Computed values

A film, in (001) orientation, of TaPt2 (about 10 Å thick) was studied in DFT-LDA, where its electronic density of states near the Fermi level (within about 0.2 eV) equals 0.588 states/eV per atom.
The (110) surface of Mg5ZnGa4 (P4/mmm) (9.3 Å film) was studied in DFT-LDA, where its electronic density of states near the Fermi level (within about 0.2 eV) equals 0.418 states/eV per atom.
NiSe2 (P-3m1) was studied in rVV10, where its electronic density of states near the Fermi level (within about 0.2 eV) equals 0.502 states/eV per atom and its mean carrier speed at the Fermi energy equals 4.696 10⁵ m/s.
Within r2SCAN+D3(BJ), the (010) surface of AgIn5 (Cmmm) (13.1 Å film) (remark: doubtful) is found to have an electronic density of states near the Fermi level (within about 0.2 eV) of 0.406 states/eV per atom.
The (101) surface of ScCr2Ga4 (I4/mmm) (11.8 Å film) was studied in r2SCAN+rVV10, where its electronic density of states near the Fermi level (within about 0.2 eV) equals 0.525 states/eV per atom and its degree of spin polarisation around EF equals -14.18 %.
The (001) surface of Pd7Cu4In (P-1) (6.6 Å film) was studied in optPBE-vdW (remark: doubtful), where its electronic density of states near the Fermi level (within about 0.2 eV) equals 0.706 states/eV per atom.
A sheet of SnGeTe3 (P-31m) (2 layers) was studied in rVV10, where its electronic density of states near the Fermi level (within about 0.2 eV) equals 0.431 states/eV per atom.
Within DFT (PBEsol), the (010) surface of SrAgVTe3 (P21/m) (4.2 Å film) is found to have an electronic density of states near the Fermi level (within about 0.2 eV) of 0.443 states/eV per atom, a degree of spin polarisation around EF of 100 % and a largest atomic spin magnetic moment of 1.956 μB.
The (10-10) surface of NiAgCu4 (P-3m1) (4.5 Å film) was studied in DFT (PBEsol), where its electronic density of states near the Fermi level (within about 0.2 eV) equals 0.551 states/eV per atom, its degree of spin polarisation around EF equals -27.84 % and its largest atomic spin magnetic moment equals 0.354 μB.
The (110) surface of Ir3InAl2 (P4/mmm) (10.5 Å film) was studied in HSE06 hybrid DFT, where its electronic density of states near the Fermi level (within about 0.2 eV) equals 0.365 states/eV per atom.
Within DFT-LDA, a film, in (100) orientation, of YMn2GeSi (about 8 Å thick) is found to have an electronic density of states near the Fermi level (within about 0.2 eV) of 0.751 states/eV per atom, a degree of spin polarisation around EF of -24.91 % and a largest atomic spin magnetic moment of 2.497 μB.
Within vdW-DF3-opt2, a film, in (111) orientation, of TaRh3 (about 11 Å thick) is found to have an electronic density of states near the Fermi level (within about 0.2 eV) of 0.824 states/eV per atom.
Within DFT (PBEsol), SrMgNiGa (R3m) is found to have an electronic density of states near the Fermi level (within about 0.2 eV) of 0.583 states/eV per atom, a mean carrier speed at the Fermi energy of 4.960 10⁵ m/s, a modulus of rigidity (Hill average) of 22.79 GPa, an aggregate Young's modulus Y (VRH) of 58.10 GPa, a single-crystal elastic constant C11 of 105.7 GPa and a single-crystal elastic constant C12 of 38.55 GPa.
Within rev-vdW-DF2, the (10-10) surface of hexagonal Ti3Sn (5.1 Å film) is found to have an electronic density of states near the Fermi level (within about 0.2 eV) of 2.034 states/eV per atom.
Sc3Au2Cu (P4/mmm) was studied in DFT-LDA, where its electronic density of states near the Fermi level (within about 0.2 eV) equals 0.775 states/eV per atom.
Within LDA (VWN), HgTl (Pm-3m) is found to have an electronic density of states near the Fermi level (within about 0.2 eV) of 0.523 states/eV per atom and a mean carrier speed at the Fermi energy of 11.00 10⁵ m/s.